PBEsol gives cubic Cs2AgYCl6 [Fm-3m, cubic] ((001)-plane biaxial strain: -1%) an energy relative to the unstrained structure of 1.020 meV per atom and an average in-plane stress (tensile positive) of -0.512 GPa. r2SCAN gives AuInGa4Se8 [F-43m] a theoretical electronic band gap of 0.00 eV. GFN1-xTB (tight binding) predicts that a nanosheet of ZrSSe (in-plane strain: +1%, biaxial) has a softest optical mode frequency at q = 0 (negative if unstable) of 116.4 1/cm. PBE predicts that MoP [P-6m2] has a ΔEf of -0.68 eV atom⁻¹. PBEsol gives FeB-type HfSi [Pnma, orthorhombic] a D(E) averaged from about 0.2 eV below to about 0.2 eV above EF of 0.223 states/eV per atom. PBE predicts that wurtzite AlN [P63mc] (-0.8% uniaxial strain along [0001]) has a softest optical mode frequency at q = 0 (negative if unstable) of 237.0 1/cm. rev-vdW-DF2 predicts that trigonal Nb4SSe7 [P3m1, trigonal] ((0001)-plane biaxial strain: -2%) has a theoretical electronic band gap of 0.00 eV. HSE06+D3(BJ) predicts that hexagonal CsVBr3 [P63/mmc, hexagonal] ((10-10)-plane biaxial strain: +1.5%) (remark: not the ground state) has a total magnetic moment per atom of 0.60 μB per atom.